Hf(0001) [P6_3/mmc] on an AlGa3N4(010) [Cm] [wurtzite (11-20)] substrate by r2SCAN+rVV10 (remark: this method failed a lab check: work of separation) → work of separation per unit area 3.15 J/m²
Cmcm Y3Ge4(001) on P63/mmc WS2(0001) by r2SCAN+rVV10 (remark: this method failed a lab check: work of separation) → work of separation per unit area 0.72 J/m²
Ta2GaC(0001) [P6_3/mmc] on a Li2CN2(101) [I4/mmm] substrate by r2SCAN+rVV10 (remark: this method failed a lab check: work of separation) → work of separation per unit area 0.76 J/m²
Ir(100) [Fm-3m] on an YPd3(100) [Pm-3m] substrate by r2SCAN+rVV10 → work of separation per unit area 4.20 J/m², minimum atom–atom distance between film and substrate 2.63 Å, work function difference (film minus the substrate) 2.05 eV
BeSiN2(010) [Pna2_1] on a CdTe(110) [F-43m] substrate by r2SCAN+rVV10 → work of separation per unit area 0.41 J/m², minimum atom–atom distance between film and substrate 2.28 Å, dipole-induced potential shift at the interface 0.49 eV
InBr(010) [Cmcm] on a SrGd2O4(001) [Pnma] substrate by r2SCAN+rVV10 → work of separation per unit area 0.62 J/m², minimum atom–atom distance between film and substrate 2.26 Å, dipole-induced potential shift at the interface 0.37 eV
TiSi2(010) [Cmcm] on an YH2(110) [Fm-3m] substrate by r2SCAN+rVV10 → work of separation per unit area 2.49 J/m², minimum atom–atom distance between film and substrate 1.98 Å, work function difference (film minus the substrate) 1.86 eV
R3m ZrCl2(0001) on P21/c NdS2(100) by r2SCAN+rVV10 → work of separation per unit area 0.26 J/m², minimum atom–atom distance between film and substrate 3.58 Å, dipole-induced potential shift at the interface -0.63 eV
CdS(110) [F-43m] on a K3Sb(0001) [P6_3/mmc] substrate by r2SCAN+rVV10 → work of separation per unit area 0.61 J/m², minimum atom–atom distance between film and substrate 2.78 Å, dipole-induced potential shift at the interface 2.03 eV
MoO3(100) [Pnma] on a La2SiO5(100) [P2_1/c] substrate by r2SCAN+rVV10 → work of separation per unit area 0.42 J/m², minimum atom–atom distance between film and substrate 2.72 Å, dipole-induced potential shift at the interface 1.59 eV
Pm-3n V3Si(111) on P63/mmc WSe2(0001) by r2SCAN+rVV10 (remark: this method failed a lab check: work of separation) → work of separation per unit area 1.16 J/m²
P6/mmm BaAg5(10-10) on Cmcm ZrSi2(001) by r2SCAN+rVV10 → work of separation per unit area 1.80 J/m², minimum atom–atom distance between film and substrate 2.43 Å, work function difference (film minus the substrate) -0.22 eV